* intermetallic FeCo4Pt (P6/mmm, No. 191): PET-OMat-S (machine-learned potential) volume 12.0 Å³ per atom
* NdZnAl (P-62m): BEEF-vdW density of states within about 0.2 eV of the Fermi level 1.350 states/eV per atom, spin polarisation near the Fermi level 62.45 %, largest spin moment on one atom 3.266 μB
* Mg2Au3Ag4 (C2/m): SevenNet-0 (machine-learned potential) energy of formation -0.28 eV per atom
* CrOCl, freestanding sheet, +1% uniaxial strain in its plane, at right angles to a shortest lattice vector, other dimensions held: LAK net moment 1.00 μB per atom
* Mo2W2S7Te (P3m1, No. 156): B1WC theoretical band gap 1.30 eV
* KYHfTiO6 (F-43m, No. 216), at 4 GPa: vdW-DF theoretical smallest direct gap 2.333 eV
* intermetallic Ni6AgAl2 (Fmmm, No. 69): PET-OMat-S (machine-learned potential) energy of formation -0.21 eV per atom
* intermetallic Cu5Zn4Sn (P4/mmm, No. 123): hybrid DFT (HSE06) (remark: doubtful: it includes the strain energy of another functional's geometry) energy of formation -0.04 eV per atom
* SnSi2 (Fm-3m): GFN1-xTB (tight binding) volume 21.8 Å³ per atom
* intermetallic Ti2Fe7 (Fmmm, No. 69): DFT (PBEsol) energy of formation -0.18 eV per atom
* HfNbSi2C4 (P3m1, No. 156): PET-OMat-S (machine-learned potential) (remark: without LO-TO splitting) top optical phonon 762 cm⁻¹
* intermetallic Hf5ZrMnMg5 (Imm2, No. 44), on the lattice of Hf5ZrMnZn5: DFT (r2SCAN) mean distance to the nearest neighbour 2.742 Å, mean distance from the Mg site to its 14 nearest neighbours 3.028 Å
* FeCo2Ni (P4/mmm): MACE-MPA-0 (machine-learned potential) bulk modulus 174 GPa
* chromium tin oxide (CrSn2O6) (P4_2/mnm, No. 136), -2.4% uniaxial strain along [110]: LAK volume 11.2 Å³ per atom
* titanium tantalum silicide (TiTa2Si2) (P4/mbm, No. 127): DFT (r2SCAN) lattice constant a 6.631 Å, lattice constant c 3.496 Å, density 10.07 g/cm³, mean distance to the nearest neighbour 2.505 Å
* magnesium nickel gallium oxide (MgNiGaO4) (Imma, No. 74): MACE-MPA-0 (machine-learned potential) lowest optical phonon at the zone centre (negative if imaginary) -48.56 cm⁻¹